{"formula": "intermetallic Sc₆RuGa₂", "sg": "#189", "case": "(10-10) surface, slab thickness = 13.2 Å", "xc": "LDA", "electron work function [eV]": 2.94}
{"formula": "Mg2Pt4Pd2B", "case": "(101) film, about 9 Å thick ({111} on the underlying cubic axes), with Cd for the outermost Mg", "xc": "GGA-PBEsol", "electron work function [eV]": 5.17}
{"formula": "UPb2", "sg": "Cmmm", "case": "(100) surface, 9.0 Å film", "xc": "HLE17", "remark": "doubtful", "electron work function [eV]": 4.30}
{"formula": "TiTa2Ru5Al2", "sg": "P4/mmm", "case": "(101) surface, 12.1 Å film", "xc": "r²SCAN", "electron work function [eV]": 3.96}